First-principles data

r²SCAN run on CuLi5O2Te (P4/mmm) finished: electron band mass = 0.68 mₑ
r²SCAN run on YInSc2N4 (Cmmm) finished: electron band mass = 0.34 mₑ
PBEsol+D3 run on Sr4BaN2Te2 (C2/m) (remark: doubtful: it relaxed to a cell whose proportions differ from the given one's by over 8%) finished: electron band mass = 0.21 mₑ
GGA-PBEsol run on Al2Zn2MgO6 (R3m) finished: electron band mass = 0.30 mₑ
r²SCAN run on NbTlO4 (P2/c) finished: electron band mass = 0.88 mₑ
r²SCAN run on KSbF6 (Fm-3m) finished: electron band mass = 1.07 mₑ
AM05+SOC run on half-Heusler IrNbGe (F-43m) finished: electron band mass = 0.22 mₑ
r²SCAN+D4 run on ordered CaCd0.5Zn1.5Te3 (P3m1) finished: electron band mass = 0.16 mₑ
AM05 run on Zn3Mg4O7 (I4/mmm) finished: electron band mass = 0.34 mₑ
r²SCAN run on BVO4 (I41/amd) finished: electron band mass = 4.07 mₑ
GGA-PBEsol run on Pb2HfTiO6 (R3) finished: electron band mass = 1.18 mₑ
LAK run on LiCsTeBrCl5 (P1) finished: electron band mass = 1.74 mₑ
LDA run on LiTlGeF6 (P312) finished: electron band mass = 0.55 mₑ
GGA-PBEsol run on TiK2H6 (P-62m) finished: electron band mass = 2.27 mₑ
HSE run on Ra2NaO6I (Fm-3m) finished: electron band mass = 0.43 mₑ
r²SCAN+D3(BJ)-ATM run on VScO4 (P2/c) finished: electron band mass = 3.31 mₑ
GGA-PBEsol run on ordered Mo0.25W0.75O3 (Cm) (remark: doubtful) finished: electron band mass = 0.39 mₑ
AM05 run on RbSnAlF6 (P1) finished: electron band mass = 1.13 mₑ
rev-vdW-DF2 run on KHSe (I4mm) finished: electron band mass = 0.38 mₑ
LDA run on PtCl3I (C2/m) finished: electron band mass = 0.50 mₑ
r²SCAN run on Ag2ZnSiTe4 (I-42m) finished: electron band mass = 0.09 mₑ
HSE12s run on Cd3Be2STe4 (Imm2) finished: electron band mass = 0.17 mₑ
r²SCAN-L run on MoIn2SbO8 (Cmmm) (remark: not the ground state) finished: electron band mass = 0.70 mₑ
rVV10 run on AgH4MoNSe4 (I-4) finished: electron band mass = 2.50 mₑ